DFT results

Within r2SCAN meta-GGA, monoclinic Lu₂MoO₆ (C2/c) is found to have a bulk elastic modulus of 138 GPa.
Within r²SCAN+rVV10, orthorhombic Y₃InSe₆ (Cmc2₁) is found to have a bulk elastic modulus of 58 GPa.
Within r2SCAN meta-GGA, inverse trirutile Cr₂MoO₆ is found to have a bulk elastic modulus of 226 GPa.
cubic TmPt₇ (Fm3̄m) was studied in r2SCAN meta-GGA, where its bulk elastic modulus equals 230 GPa.